rock-salt CdS, iron substituting for cadmium (FeCd), sublattice concentration 1/27
functional: r2SCAN
remark: doubtful: the moment doesn't fit the electron count, so bands are partly filled on this k-mesh
net spin moment of the cell: 4.75 μB
largest spin moment on one atom: 3.853 μB

langasite-type Sr3Fe3Si2SbO14, manganese substituting for iron (MnFe), sublattice concentration 1/6
functional: BEEF-vdW
remark: not the ground state
net spin moment of the cell: 29 μB
largest spin moment on one atom: 3.959 μB

Mg2OS (Pmmn), phosphorus substituting for sulfur (PS), sublattice concentration 1/8
functional: PBEsol+D3(BJ)
net spin moment of the cell: 0.999 μB
largest spin moment on one atom: 0.254 μB

B-V2O5 (C2/c), nickel substituting for vanadium (Ni(V)), sublattice concentration 1/8
functional: r²SCAN+rVV10
net spin moment of the cell: 1 μB
largest spin moment on one atom: 0.798 μB